First-principles data

Within GFN1-xTB (tight binding), GeSi2 (I41/amd) (at 1 GPa) is found to have an atomic volume of 23 Å³ per atom.

Within PBEsol, Al₂CaMg₂N₄ (Cm) is found to have an atomic volume of 12 Å³ per atom.

AuCu₄Li₅ (Cmmm) was studied in HSE06, where its atomic volume equals 14 Å³ per atom.

Within HSE06, HfTe (I4₁md) is found to have an atomic volume of 23 Å³ per atom.